First-principles data

Crystal & Symmetry & Theory & Remark & Excess enthalpy over a mechanical mixture of R-3m Ba$_{3}$Mn$_{2}$O$_{8}$ and R-3m Sr$_{3}$Mn$_{2}$O$_{8}$ [meV atom⁻¹] \\
\hline
Ba2SrMn2O8 & R-3m & HSE06 & doubtful: the cell and its end members may not have kept one structure & 10.73 \\